First-principles data

Task: estimate the LDA (VWN) result for rock-salt gadolinium phosphide.
Answer: density of states within about 0.2 eV of the Fermi energy 0.117 states/eV per atom, spin polarisation near the Fermi level 33.81 % and maximum local spin moment 6.946 μ_B